Computed values

formula; case; functional; remark; result
amorphous InGaZnO4 with a low mass density of 4.75 g cm⁻³; "O atom (bonded to 2 In and 1 Ga; 3.33 Å from the defect) at interstitial H (charge -1; as a hydroxyl; nearest metals Ga at 2.6 Å, In at 2.9 Å, In at 3.0 Å, Ga at 3.8 Å and Zn at 3.8 Å)"; LAK on r2SCAN geometries; "such values missed their lab check; a learned potential made the glass; metals trap two of the electrons, and in HSE06 such forms are almost never as stable as charge +1"; ¹⁷O NMR quadrupolar coupling parameter C_Q 3.61 MHz
In-Zn-O in the amorphous phase (In:Zn at. ratio 1:2); "O atom (bonded to 4 Zn; 2.69 Å from the defect) at interstitial H (charge -1; as H on metal; nearest metals Zn at 1.6 Å, In at 1.9 Å, Zn at 2.7 Å, Zn at 2.8 Å and Zn at 2.8 Å)"; DFT-r2SCAN; "such values missed their lab check; a learned potential made the glass; the structure isn't a minimum in HSE06; usually not the lowest form at this charge"; "¹⁷O NMR quadrupolar coupling parameter C_Q 2.16 MHz; asymmetry parameter η of the electric field gradient tensor 0.29"